When C13H18BrNO (P21) is calculated with r2SCAN+rVV10, the ⟨V$_{Bader}$⟩(C) is 9.2 Å^3, the ⟨V$_{Bader}$⟩(H) is 6.5 Å^3, the ⟨V$_{Bader}$⟩(O) is 15.0 Å^3, the ⟨V$_{Bader}$⟩(N) is 9.4 Å^3 and the ⟨V$_{Bader}$⟩(Br) is 38.8 Å^3.